Within PET-MAD-S 1.6 (machine-learned potential), Rb₂CdF₂Cl₂ (#139) is found to have an atomic volume of 23.7 Å^3/atom.

WVS4 (P-3m1) was studied in r2SCAN+D3(BJ), where its a-axis lattice constant equals 3.168 Å and its cell length c equals 24.43 Å.

The (001) facet of NbRhPt₃ (#63) (7.7 Å film) was studied in r2SCAN-L, where its work function Φ equals 4.89 eV.

The (112̄0) facet of cesium hexafluoroaurate (#148) (4.0 Å film) was studied in HISS, where its conduction band minimum below the vacuum level equals 5.77 eV.